DFT results

formula, space group, functional, result
Ba3Dy4O9, R32, r2SCAN shifted to the HSE06 gap, refractive index at 589 nm (E ⊥ c) 1.96; c-axis refractive index at 589 nm 1.99
Ba2PdCu, P21/m, DFT (r2SCAN), mean Bader effective charge QB of Ba 1.08 e; mean Bader effective charge QB of Pd -1.34 e; mean Bader effective charge QB of Cu -0.83 e
Rb3NaTiO4, P21/c, DFT (r2SCAN), Ti–O nearest-neighbor distance 1.82 Å; Na–O nearest-neighbor distance 2.31 Å; Rb–O nearest-neighbor distance 2.79 Å
Y6InSe5, C2/m, r2SCAN+rVV10, mean interband ε″ (800–2500 nm) 11